Simulation summary

## Mg2HfGeO6 [R3]
r2SCAN0 results
remark: doubtful: it includes the strain energy of another functional's geometry
mixing energy relative to MgGeO3 and MgHfO3 in the R-3 structure: 31.37 meV atom⁻¹